compound & symmetry & system & method & result \\
\hline
Pt$_2$GaSi$_2$ & P6$_3$/mmc & (10-11) face & r2SCAN & surface formation energy 1.32 J/m^2 \\
Mg$_4$Al$_6$O$_{12}$S & I-43m & (310) face & r2SCAN & surface formation energy 1.65 J/m^2 \\
Y$_{24}$Al$_7$MoO$_{48}$ & P1 & - & r2SCAN & theoretical density 5.03 g cm⁻³; formation energy ΔE$_{cp}$ relative to the most competing phases 47 meV atom⁻¹; crystal binding energy relative to isolated atoms 6.99 eV/atom \\
chalcopyrite CdGeP$_2$ & I-42d & (211) face & r2SCAN & surface formation energy 0.81 J/m^2 \\